Computed values

BCl$_{3}$ adsorbed on the clean IrO$_{2}$(110) surface (coverage 0.83 per nm², reacted: split into BCl2 (on Ir and O) and Cl (on Ir), 1 B-Cl bond opened) was studied in rev-vdW-DF2 (remark: the same calculation in r2SCAN+rVV10 missed its lab check; the thin slab distorts; other products may be lower), where its reactive adsorption energy relative to the gas-phase molecule (negative = exothermic) equals -3.49 eV.
GaP (F-43m) with S replacing 3.12% of the P atoms (7.7×10²⁰ cm⁻³) (periodically repeated neutral dopants, lattice constants fixed at the undoped r2SCAN values, no SOC) was studied in LAK on r²SCAN geometries (remark: the same calculation in HSE06 missed its lab check), where its optical effective mass of the undoped host in the rigid-band approximation at the same electron concentration equals 0.443 m_0 and its unscreened plasma frequency ħω_p (rigid-band model of the undoped host, same electron density) equals 1.55 eV.
The reaction O-GaMe2* + iPrOH → O-GaMe(OiPr)* + CH4 (co-reactant's ligand exchange; following O-H* + GaMe3 → O-GaMe2* + CH4; the grafted Ga is bonded to one O and one OH of the surface) on SiO$_{2}$(101) (α-cristobalite, 4.9 single silanols/nm²) (1.63 nm² surface cell) was studied in r²SCAN+rVV10, where its position of the slab's highest filled level on the vacuum scale prior to the reaction step equals -6.75 eV, its pre-reaction slab LUMO (vs. vacuum) equals -1.49 eV and its surface-normal dipole of the simulation cell at the TS minus that of the surface before reaction (positive outwards) equals 0.67 e Å.
Nb$_\text{Zr}$ in monoclinic ZrO$_{2}$ (charge 0, spin 1/2, about C1 symmetry, nucleus: O with 1 Nb at 2.13 Å and 3 Zr at 2.16 to 2.27 Å, 2.13 Å from the atom with the most spin) was studied in DD-PBE0 on HSE06 geometries (remark: the sign means little, as η is near 1), where its ¹⁷O C$_{Q}$ equals 1.14 MHz.
A PKA on the O sublattice of Si$_{2}$N$_{2}$O (sinoite-type, c < b < a setting, 2-coordinated by Si, 200-atom cell, T = 0 K, PKA direction ~3° from [100], 18° from the closest bond direction, passing 0.5 Å from the Si atom 1.6 Å ahead, one run, E$_{PKA}$ = 35.7 eV) was studied in r²SCAN molecular dynamics, where its kinetic energy of the primary knock-on atom at 312.06 fs equals 0.20 eV and its kinetic energy of the primary knock-on atom at 469.38 fs equals 0.04 eV.
Within PBEsol, the (13 11 $\bar{1}$) free surface of Rh (space group Fm$\bar{3}$m) (vicinal to (110), no surface reconstruction) (remark: not checked against measurements) is found to have an E$_{vac}$ − E$_{F}$ of 4.69 eV.
the Si dangling bond backed by Si_2O, with added OH, in the interface region of Al$_{2}$O$_{3}$ on a Si(001) substrate (depth 0.6 Å in the Si, upper (001) face against Al$_{2}$O$_{3}$, interface 1) was studied in HSE06 (remark: one site in one model; shallow levels aren't counted; a lower structure may be missing), where its defect charge stable across the Si bandgap equals 0.00 e.
the step BH$_{3}$* + F* → BH$_{2}$* + HF* on Mo(321) with a preadsorbed F coverage of 10.8 nm⁻² (1.11 nm² surface supercell) was studied in RPBE//rev-vdW-DF2, where its E$_{a}$,rev (from separately adsorbed products) equals 0.87 eV.
the gas-phase conversion of Ti(NH$_{2}$)$_{2}$I$_{2}$ to Ti(NH$_{2}$)$_{3}$I via protonolysis by NH$_{3}$ with release of HI was studied in transition-state theory with Eckart tunneling on PW6B95-D3(BJ)//ωB97X-D3(BJ) (remark: the same calculation in ωB97M-V missed its lab check on rates), where its log₁₀ of the second-order rate constant (cm³ molecule⁻¹ s⁻¹) in the infinite-pressure limit at 100 °C equals -21.6, its log₁₀ of the second-order rate constant (cm³ molecule⁻¹ s⁻¹) in the infinite-pressure limit at 200 °C equals -19.9, its log₁₀ of the second-order rate constant (cm³ molecule⁻¹ s⁻¹) in the infinite-pressure limit at 300 °C equals -18.7 and its log₁₀ of the second-order rate constant (cm³ molecule⁻¹ s⁻¹) in the infinite-pressure limit at 400 °C equals -17.9.
the reaction Al(CH3)2Cl* → Al(CH3)Cl* + CH3* on Al-terminated θ-CuAl2(001) precovered with 3.8 (Cp) per nm² (1.83 nm² surface supercell) was studied in optB88-vdW//rev-vdW-DF2 (remark: the same calculation in rev-vdW-DF2 missed its lab check on clean surfaces' barriers; the barrier may be far too high, as the path may not begin at the reactant's lowest pose; the layer rearranges into a higher form than its reference, and a lower one may exist; the search may have missed a lower arrangement of the layer; it binds differently on the clean surface; the clean surface's cell may differ in width), where its ΔE$_{TS}$ relative to the clean surface (gas-phase reference for both) equals 1.55 eV.
Ni₁ on 1.5% biaxially strained (tensile) graphene was studied in r²SCAN+rVV10, where its d$_{min}$(adatom–C) at the saddle point of the lowest-energy hopping path equals 1.91 Å, its vertical distance above the clean surface's outermost atom at the saddle of the minimum-barrier hop equals 1.82 Å, its q$_{Bader}$(TS), lowest-barrier hop equals 0.39 e and its abs(m$_{s}$) of the adatom from Hirshfeld partitioning, saddle point of the lowest-barrier hop equals 0.00 μ_B.
the gas-phase ligand exchange Co(CH2CHCH2)(CO)3 + SiH(CH3)3 → CoH(CO)3 + Si(CH2CHCH2)(CH3)3 was studied in ωB97M-V//ωB97X-D3(BJ), where its Eckart tunnelling correction κ for the highest-energy TS at 100 °C equals 1, its Eckart tunnelling correction κ for the highest-energy TS at 200 °C equals 1, its Eckart tunnelling correction κ for the highest-energy TS at 300 °C equals 1 and its Eckart tunnelling correction κ for the highest-energy TS at 400 °C equals 1.
Within HSE06 on r²SCAN+rVV10 geometries, layered hexagonal (held flat) AlN with Mg on 12.5% of the cation sites and Hf on 12.5% of the cation sites, with the dopants filling adjacent basal planes in turn (fully relaxed Al$_{36}$Mg$_{6}$Hf$_{6}$N$_{48}$ supercell) (remark: not checked against measurements) is found to have a ΔE$_{VBM}$ with respect to the wurtzite phase (aligned at anion sites) of 0.22 eV and a conduction band minimum relative to that of the wurtzite phase, anion-aligned of 0.73 eV.
the gas-phase dissociative electron attachment e⁻ + MgCl(NEt2) → MgCl + NEt2⁻ was studied in CCSD(T)//ωB97X-D3(BJ) (remark: not checked against measurements), where its 0 K thermochemical limit for the reaction equals 2.39 eV.
one Ga-for-Sc substitution 4.8 Å deep in ScSi(010) with Sc termination (axes c < a < b) was studied in BEEF-vdW on rescaled rev-vdW-DF2 geometries (remark: the same calculation in rev-vdW-DF2 missed its lab check on pure metals; run without spin, though it may be magnetic), where its formation energy of substitutional Ga at the Sc site relative to GaH$_{3}$(g) − 3/2 H$_{2}$(g) and Sc(s) equals 1.47 eV.
MoBr$_{4}$* on Si-terminated tetragonal MoSi$_{2}$(112) with Cl* preadsorbed at 8.1 nm⁻² (1.24 nm² surface supercell) was studied in rev-vdW-DF2 (remark: this method missed its lab check on clean surfaces; the surface itself rearranges; it may split as it lands; the layer has a lower arrangement that the search missed; may include a further rebuilding of the surface; it binds differently on the clean surface), where its adsorption energy relative to that on the clean surface (positive = destabilized) equals 2.53 eV.
COOH adsorbed on Ru(10$\bar{1}$5) precovered with trimethylenemethane at 2.2 per nm² (1.35 nm² cell, tmm: trimethylenemethane) was studied in rev-vdW-DF2 (remark: this method missed its lab check on clean surfaces; the layer rearranges into a lower form than its reference; the search may have missed a lower arrangement of the layer), where its formation energy E$_{f}$ with respect to gaseous H$_{2}$O, CH$_{4}$ and H$_{2}$ equals 0.87 eV and its adsorption energy relative to that on the clean surface (positive = destabilized) equals 0.10 eV.
A PKA on the Ga sublattice of GaP (space group F$\bar{4}$3m) (PKA coordinated by 4 P, 144-atom supercell, 0 K, recoil direction [-1 -0.72 0.65], 11° from the direction to a bonded neighbor, impact parameter 0.5 Å with the P atom 2.3 Å ahead, single trajectory, PKA energy 17.2 eV) was studied in r²SCAN molecular dynamics, where its kinetic energy of the primary knock-on atom at 6.24 fs equals 15.63 eV, its kinetic energy of the primary knock-on atom at 7.96 fs equals 14.40 eV, its kinetic energy of the primary knock-on atom at 11.64 fs equals 10.47 eV, its kinetic energy of the primary knock-on atom at 18.08 fs equals 4.22 eV, its kinetic energy of the primary knock-on atom at 25.59 fs equals 2.25 eV and its kinetic energy of the primary knock-on atom at 39.18 fs equals 1.57 eV.
Within DD-PBE0 on HSE06 geometries, the F$_\text{O}$–Sr$_\text{Hf}$ center in monoclinic HfO$_{2}$ (space group P2$_{1}$/c) (charge 0, spin 1/2, on the O site with 3 Hf at a mean 2.08 Å, about C1 symmetry, nucleus: Sr with 1 F at 2.30 Å and 6 O at 2.31 to 2.47 Å, part of the defect, 2.37 Å from the atom with the most spin) (remark: this charge is never the stable one; the sign means little, as η is near 1) is found to have a C$_{Q}$(⁸⁷Sr) of -69.0 MHz.
An O atom (bonded to 3 In; 3.30 Å from the defect) at interstitial H (charge -1; as H on metal; nearest metals Ga at 1.6 Å, Ga at 1.9 Å, Zn at 3.1 Å, In at 3.1 Å and Ga at 3.4 Å) in amorphous In-Ga-Zn oxide (In:Ga:Zn = 2:1:2) was studied in r2SCAN (remark: not checked against measurements; a learned potential made the glass; usually not the lowest form at this charge; includes a lasting rearrangement of the glass; without the cell's charged background, about 0.2 eV higher per unit of positive charge; with the core hole its sign may differ), where its O 1s binding energy shift in the initial-state approximation, relative to the O mean in the pristine film equals -0.26 eV and its initial-state O 1s core-level shift (CLS) from the same atom's binding energy in the pristine structure equals 0.23 eV.
Within BEEF-vdW on rev-vdW-DF2 geometries, an ordered monolayer of the sulfonic acid C6H6O3S (R-SO3H → RSO3* + H*, R = phenyl, H* on a surface anion) on clean RuO$_{2}$(110) surface (2-molecule cell, 5.1 molecules/nm²) (remark: this kind of calculation missed its lab check; r2SCAN+rVV10's magnetism here may be an artefact; such changes were mostly too negative; not every molecule is bonded to the surface; without spin, though the layer may be magnetic) is found to have an overlayer-induced change in work function ΔW of 0.76 eV.
Al$_\text{Zr}$ in ZrHfO$_{4}$ (space group Pc) (spin state with total moment 1 μB for defect charge 0 and 0 μB for defect charge -1) was studied in r2SCAN (remark: the same atoms are lower as another defect; the host also self-traps holes; from an extrapolated curve; such barriers missed their lab check, and real ones can be far lower), where its ΔE$_{b}$ for hole capture, q = -1 (classical, from potential energy curves along the configuration coordinate) equals 0.11 eV and its activation barrier for capture of a hole at charge -1, Marcus model equals 0.14 eV.
Within rev-vdW-DF2 on r²SCAN+rVV10 geometries, one CO2 molecule in TiSi$_{2}$O$_{6}$ glass (lowest-energy interstitial site of one cell, centre 3.13 Å from the nearest pristine host atom, shortest contact with the host O···Ti 2.54 Å) (remark: not checked against measurements; a learned potential made the glass; for the intact gas, which may also react with the glass) is found to have an energy of solution from the gas phase (negative if energetically favourable) of -0.49 eV.
an isolated Fe adatom on Pd(111) was studied in transition-state theory on RPBE with PBEsol's prefactor (remark: the same calculation in r2SCAN+rVV10 missed its lab check on barriers; the slab's magnetism may be an artefact), where its single-path hopping rate in the most favorable direction at 25 °C equals 1.7e+10 s⁻¹ and its single-path hopping rate in the most favorable direction at 100 °C equals 5e+10 s⁻¹.